DFT results

crystal	method	remark	log10 of the desorption rate constant in s⁻¹ (200 °C)	log10 of the desorption rate constant in s⁻¹ (300 °C)	log10 of the desorption rate constant in s⁻¹ (400 °C)
Al(CH3)2Cp adsorbed on Al/Cu-terminated θ-CuAl2(101)	detailed balance with unit sticking on r2SCAN+rVV10//rev-vdW-DF2	the same calculation in rev-vdW-DF2 missed its lab check on binding energies	2.9	5.4	7.2
AlH3(N(CH3)3) adsorbed on Al-terminated D023-ZrAl3(110)	detailed balance with unit sticking on optB88-vdW//rev-vdW-DF2	the same calculation in rev-vdW-DF2 missed its lab check on binding energies; some starts fell apart, so it may be short-lived	0.4	3.3	5.4
N(CH3)3 adspecies on the Al termination of NiAl(100)	detailed balance with unit sticking on r2SCAN+rVV10//rev-vdW-DF2	the same calculation in rev-vdW-DF2 missed its lab check on binding energies	4.3	6.4	7.9
CH3N(CH3)CH2CH2NCH2 adspecies on the Al termination of Ni2Al3(10-11)	detailed balance with unit sticking on rev-vdW-DF2	this method missed its lab check on binding energies	-12.6	-6.9	-2.9
O2 adsorbed on Al/Cu-terminated η2-CuAl(001) (axes b < c < a)	detailed balance with unit sticking on RPBE//rev-vdW-DF2	the same calculation in rev-vdW-DF2 missed its lab check on binding energies; some starts fell apart, so it may be short-lived	-13.1	-8.0	-4.5